compound	space group	case	theory	remark	result
HfO2	Pca2_1	Sc–N defect pair (Sc(Hf)–N(O)), charge +1, spin 1/2, on the O site with 3 Hf at a mean 2.10 Å, about C1 symmetry, nucleus: Hf with 7 O at 2.09 to 2.29 Å, 3.08 Å from the atom with the most spin	DD-PBE0 on HSE06 geometries	the electron may be partly the host's own; the isotropic part lacks core polarization	isotropic component of the ¹⁷⁷Hf hyperfine tensor 26.7 MHz; dipolar ¹⁷⁷Hf hyperfine coupling constant T (A∥ = a_iso + 2T) 2.50 MHz
α-cristobalite SiO2(101) surface with 4.9 single silanol groups per nm²	-	band of the O-H stretch of weakly hydrogen-bonded OH bonded to Si (2 modes per cell) at the reacting site after the step In-O-H* + HfCl4 → In-O-HfCl3* + HCl (earlier: InMe3 binds at O-H and loses Me as CH4, then H2O replaces the grafted group's Me with OH, releasing CH4 (twice)), 1.6 nm² surface cell	r2SCAN+rVV10	such values missed their lab check in r2SCAN+rVV10; the product may have lower forms; rough for a hydrogen-bonded group	ν_anh (Morse estimate) 3569 cm⁻¹